First-principles data

r2SCAN with semicore states predicts that a Zn atom (bonded to 4 O at 1.89 to 2.07 Å) in amorphous oxide of In and Zn in the atomic ratio 5:1 (defect-free, melt-quenched sample 4) (remark: such values missed their lab check; a learned potential made the glass) has a quadrupole coupling C_Q of ⁶⁷Zn of -24.2 MHz.
HSE06 ΔSCF on r2SCAN geometries predicts that a Ga atom (with a share of the trapped electrons; neighbours O at 1.86, 1.93 and 2.08 Å; nearest metal Ga at 2.42 Å; 3.12 Å from the defect) at an O vacancy holding one H (charge -1; as H on metal; the missing O was bonded to 2 Ga; nearest metals Ga at 1.9 Å, Ga at 2.3 Å, Zn at 2.6 Å, Ga at 2.9 Å and Zn at 3.0 Å) in amorphous In-Ga-Zn-O (In:Ga:Zn = 1:4:1) (remark: not checked against measurements; a learned potential made the glass; metals trap two of the electrons, and in HSE06 such forms are almost never as stable as charge +1; without the cell's charged background, about 0.2 eV higher per unit of positive charge) has a core-level Ga 2p binding-energy shift (relative to its element's mean in the defect-free film) of -0.18 eV.
RPBE gives Cr substituting for Rh at the Σ3 (111)[1-10] symmetric tilt grain boundary in CsCl-type RhAl (one solute atom per 0.61 nm²) (remark: not checked against measurements) a segregation energy from a substitutional site in bulk RhAl (negative if bound) (most stable site) of -0.35 eV.
HSE06 gives an O vacancy with added H near the interface of amorphous ZrO2 on amorphous SiO2 (0.3 Å into the amorphous ZrO2 from interface 1) (remark: one site in one model; its depth differs with its charge) a net spin moment (charge state -1) of 0.00 μB, a length of the H atom's shortest bond, to Zr (charge state -1) of 1.976 Å and an intrinsic atomic orbital (IAO) charge of the H atom (charge state -1) of -0.28 e.
HISS + transition-state theory with a kT/h prefactor gives a Ge-centred dangling bond with Si₂Ge back-bonds near the SiO₂/Si₀.₇₅Ge₀.₂₅(001) interface with Si₀.₇₅Ge₀.₂₅ at its own relaxed lattice constant (1.4 Å into the Si0.75Ge0.25 from interface 1, total charge +1, reaction: Ge-H + H in a bond of the channel → bare Ge + H2) (remark: one path at one site in one model; the reactants have a lower arrangement; the same calculation in HSE06 missed its lab check) a log10 of the zero-point-corrected forward rate per second (at 125 °C) of 2.8 and a log10 of the zero-point-corrected forward rate per second (at 400 °C) of 7.1.
r2SCAN+rVV10 predicts that the reaction Pd(CH3CN)* + 2 Cl* → Pd vacancy + PdCl2(CH3CN)(g) at a top Pd atom (originally bonded to 4 Cl) on α-PdCl2(110) (1.55 nm² cell) (remark: not checked against measurements; a state may be metastable) has a desorption energy of the etch product of 3.97 eV.
ωB97M-V/C-PCM//B3LYP-D4 predicts that aqueous-phase ClO⁻ oxidation of the Si-H bond, with Si(OSiH₃)₂(SiH₃)-H as a cluster model of the native oxide of silicon (stepwise oxidative pathway, 1 M etchant, 3 added explicit waters) (remark: this method missed its lab check) has a Gibbs energy of the reactant complex relative to the separated reactants (25 °C) of 32.0 kJ/mol, a Gibbs energy of the intermediate relative to the separated reactants (adduct, 25 °C) of 14.7 kJ/mol, a Gibbs energy of the second transition state relative to the separated reactants (H-O forms, Si-H breaks and O-Cl breaks, 25 °C) of 65.5 kJ/mol and a Gibbs energy of the product complex relative to the separated reactants (25 °C) of -412.3 kJ/mol.
r2SCAN+rVV10//rev-vdW-DF2 predicts that WCl₅(g) + 5/6 B₂H₆(g) = W(s) + 5/3 BCl₃(g) + 5/2 H₂(g) (remark: this method missed its lab check, putting depositions too far uphill) has an electronic reaction energy of -1.46 eV, a reaction free energy with each gas at 1 bar (200 °C) of -2.99 eV, a reaction free energy with each gas at 1 bar (300 °C) of -3.24 eV and a reaction free energy with each gas at 1 bar (400 °C) of -3.50 eV.
r²SCAN gives a vacancy–boron defect pair (V_{Al}–B_{Al}) in AlN (aluminum nitride) (charge -2, C1 symmetry, atom: the defect's B, with 4 N as neighbours) a single-atom (Einstein) wavenumber (stiffest axis, with all other atoms held) of 707 cm-1, a single-atom (Einstein) wavenumber (middle axis, with all other atoms held) of 630 cm-1 and a single-atom (Einstein) wavenumber (softest axis, with all other atoms held) of 547 cm-1.
r2SCAN molecular dynamics gives the recoil ejection of Si from the surface of Si(100)-(2×1), with one NH2 and one H on each dimer, and every NH2 on the same side of the row (kick along the outward normal to the Si atom, which has 4 Si-Si bonds to the surface and lies 3.49 Å below the highest atom, 1.18 nm² cell at 0 K, one trajectory after a recoil of 13.48 eV) a force pulling the Si back (at 5.71 fs) of 5.43 eV/Å, a force pulling the Si back (at 12.06 fs) of 5.23 eV/Å, a force pulling the Si back (at 18.11 fs) of 3.64 eV/Å, a force pulling the Si back (at 26.26 fs) of 3.33 eV/Å, a force pulling the Si back (at 34.95 fs) of 1.65 eV/Å and a force pulling the Si back (at 45.81 fs) of 0.72 eV/Å.
rev-vdW-DF2 gives Zr(CH3O)(MeCp)(CH3) adsorbed on Al-terminated D023-ZrAl3(110) a C-O bond length within the adsorbate of 1.43 Å.
optB88-vdW//rev-vdW-DF2 gives the reaction Ru(chd)(CO)3* + O* → Ru(CO)3* + cyclo[CH(O)CH2CH2CHCHCH]* on Ru(10-15) precovered with 5.9 O per nm² (1.69 nm² cell, chd: 1,3-cyclohexadiene) (remark: the same calculation in rev-vdW-DF2 missed its lab check on clean surfaces' barriers; the barrier may be far too high, as the path may not begin at the reactant's lowest pose; the layer rearranges into a higher form than its reference, and a lower one may exist; the search may have missed a lower arrangement of the layer; the clean surface was searched harder than the layer; only an estimate, as no saddle converged; it binds differently on the clean surface; the clean surface's cell may differ in width; the clean surface's value is doubtful) an energy of the transition state less that on the clean surface, both relative to the gas of 1.70 eV.
HISS gives a vacancy–silicon defect pair (V_{Ga}–Si_{As}) in GaAs (gallium arsenide) (net magnetization 1 μB (q = -1), 0 μB (q = -2)) (remark: one charge is never the lowest (negative U); from an extrapolated curve; such barriers missed their lab check, and real ones can be far lower) a classical capture barrier from the configuration-coordinate curves (electron capture at charge -1) of 0.43 eV.
LDA + Kubo-Greenwood on PBEsol geometries predicts that randomly distributed W_Ni substitutional defects in NiSi₂ (nickel silicide) in No. 225 (concentration 17% on the nickel sublattice, 5.8 per 100 sites overall, frozen ions, orientationally averaged) has a residual resistivity of 136 μΩ cm and a residual resistivity per defect concentration of 23 μΩ cm per % of sites.
r2SCAN molecular dynamics gives one impact of a neutral 50 eV Ar atom on NH₂/NH-terminated amorphous Si₃N₄ after structural rearrangement (perpendicular incidence, path 1.32 Å from one N lying 3.1 Å below the top and 1.86 Å from a second N lying 2.8 Å below the top, slab temperature 0 K, depths referenced to the highest host atom, positive downward) (remark: one trajectory, not a mean; a learned potential made the glass) a kinetic energy of the slab (at 0.8 fs) of 0.00 eV, a kinetic energy of the slab (at 5 fs) of 0.00 eV, a kinetic energy of the slab (at 9.2 fs) of 0.00 eV, a kinetic energy of the slab (at 13.4 fs) of 0.01 eV, a kinetic energy of the slab (at 17.6 fs) of 0.19 eV and a kinetic energy of the slab (at 22.9 fs) of 3.42 eV.
LAK on r2SCAN geometries gives an O atom (bonded to 1 In and 3 Ga; 3.46 Å from the defect) at an O vacancy (charge 0; the missing O was bonded to 2 In and 2 Ga; nearest metals Ga at 1.0 Å, Ga at 2.2 Å, In at 2.2 Å, In at 2.8 Å and Ga at 3.2 Å) in amorphous oxide of In and Ga in the atomic ratio 1:5 (remark: such values missed their lab check; a learned potential made the glass) a quadrupole coupling C_Q of ¹⁷O of 3.57 MHz.
RPBE on r2SCAN geometries gives vacancy-assisted zinc migration in MoC (molybdenum carbide) in No. 187 (on the Mo sublattice, in a pair with one Mo vacancy) (remark: not checked against measurements; the host rearranges differently round the pair and the lone vacancy) a solute-vacancy binding energy (positive if they attract) of 0.57 eV.
DD-r2SCAN predicts that Mg on Si's site next to Si on C's site in 4H-SiC in P63mc (on the quasi-cubic site of C and the quasi-cubic site of Si, net spin 2 μB at charge +2 and 1 μB at charge +1, in a metastable form at charge +1) (remark: one charge is never the lowest (negative U); it has rearranged away from the named sites; from an extrapolated curve; such barriers missed their lab check, and real ones can be far lower) has a classical capture barrier from the configuration-coordinate curves (electron capture at charge +2) of 0.67 eV.
HSE06 + a hydrogenic model with r2SCAN's band mass gives a gadolinium substitutional on strontium (Gd_{Sr}) in cubic perovskite SrTiO₃ (remark: the host's gap is unsure; this method missed its lab check; 4f levels left out) a transition level above valence band (+1/0) of 3.33 eV and a transition level below conduction band (+1/0) of 0.00 eV.
r2SCAN+rVV10 gives vacancy-compensated Zn-doped Pca2₁ Hf₀.₅Zr₀.₅O₂, Zn on 3.12% of cation sites and vacancies on 1.56% of O sites ((001) thin film under +2% biaxial strain, one quasirandom Zr₁₆Hf₁₅ZnO₆₃ supercell) a mean bond length of Zn of 2.084 Å.
BEEF-vdW on rev-vdW-DF2 geometries predicts that an ordered monolayer of the carboxylic acid C12H24O3 (R-COOH → RCOO* + H*, R = 11-hydroxyundecyl, H* on a surface anion) on clean rutile SnO₂ (110) surface (coverage 2.33 molecules nm⁻², 1 per surface cell) (remark: this kind of calculation missed its lab check; sensitive to the slab's thickness; such changes were mostly too negative) has a change in work function on coating (the step in the vacuum level, with no band bending) of -1.72 eV.
DLPNO-CCSD(T)/CBS//B3LYP-D4 plus ωB97M-V/SMD solvation with no outer waters predicts that the aqueous ligand exchange reaction [TiO(OH)₄]²⁻ + C₆H₆O → [TiO(C₆H₅O)(OH)₃]²⁻ + H₂O (ligand, in any protonation state: phenolate) (remark: not checked against measurements, and ωB97M-V/SMD's mean absolute error on binding constants is 9.3 log units) has a log10 of the equilibrium constant at 25 °C of 3.3.
r²SCAN gives the 16 O atoms (those within 4 Å of the defect) at an O vacancy with one H 2.2 Å away (charge -1; as H on metal; the missing O was bonded to 2 Ga and 1 Zn; the metals nearest to the vacant site are Ga at 1.2 Å, Zn at 1.9 Å, Ga at 2.4 Å, Ga at 2.7 Å and Zn at 3.1 Å) in amorphous oxide of Ga and Zn in the atomic ratio 2:1 (remark: not checked against measurements; a learned potential made the glass; metals trap two of the electrons; without the cell's charged background, about 0.2 eV higher per unit of positive charge) a mean initial-state O 1s binding-energy shift (relative to the same atoms without the defect) of -0.01 eV.
PBEsol on r2SCAN geometries gives vacancy-assisted molybdenum migration in TaB₂ (tantalum boride) in No. 191 (on the Ta sublattice, in a pair with one Ta vacancy) (remark: not checked against measurements) a solute-vacancy binding energy (positive if they attract) of 0.07 eV.